First-principles data

Within r2SCAN+rVV10 with HSE06 band edges, Cs2TeBr6 (111) [Fm-3m] on a MoTe2 (0001) [P63/mmc] substrate is found to have a valence band step from the substrate to the film of -1.17 eV and a conduction band step from the substrate to the film of 0.0576 eV.
NaF (100) [Fm-3m] on a ZnO (10-10) [P63mc] substrate was studied in r2SCAN+rVV10 with HSE06 band edges, where its valence band step from the substrate to the film equals -3.07 eV and its conduction band step from the substrate to the film equals 3.24 eV.
I-42m Cu2CdGeTe4(001) on F-43m BP(100) was studied in r2SCAN+rVV10 with HSE06 band edges, where its valence band step from the substrate to the film equals 0.525 eV and its conduction band step from the substrate to the film equals -0.900 eV.
YNiSb (100) [F-43m] on a SiC (100) [F-43m] substrate, coincidence cell 2 was studied in r2SCAN+rVV10 with HSE06 band edges, where its valence band step from the substrate to the film equals 1.76 eV and its conduction band step from the substrate to the film equals -0.0645 eV.
Within r2SCAN+rVV10 with HSE06 band edges, Nd2O3 (0001) [P-3m1] on a GaAs (111)A [F-43m] substrate, coincidence cell 2 (remark: 4f levels left out) is found to have a valence band step from the substrate to the film of -2.95 eV and a conduction band step from the substrate to the film of 1.02 eV.
Within r2SCAN+rVV10 with HSE06 band edges, InP (110) [F-43m] on a PrSF (001) [P4/nmm] substrate (remark: 4f levels left out) is found to have a valence band step from the substrate to the film of 1.66 eV and a conduction band step from the substrate to the film of 0.969 eV.
Within r2SCAN+rVV10 with HSE06 band edges, P42/mnm ZnF2(101) on C2/m Ga2O3(100) is found to have a valence band step from the substrate to the film of -0.794 eV and a conduction band step from the substrate to the film of 1.19 eV.
LiBr (100) [Fm-3m] on an InP (100) [F-43m] substrate was studied in r2SCAN+rVV10 with HSE06 band edges, where its valence band step from the substrate to the film equals -2.01 eV and its conduction band step from the substrate to the film equals 2.74 eV.